DFT results

We ran rev-vdW-DF2 on the reaction MoO2(acac)2(g) + 1/2 N2O(g) → Mo(s) + 7/2 CH3CHO(g) + 3 CO(g) + 1/2 N2(g) (acac: acetylacetonate) (remark: this method missed its lab check, putting depositions too far uphill) and found that its electronic reaction energy is 5.55 eV, its reaction free energy with each gas at 1 bar (200 °C) is 0.68 eV, its reaction free energy with each gas at 1 bar (300 °C) is -0.23 eV and its reaction free energy with each gas at 1 bar (400 °C) is -1.13 eV.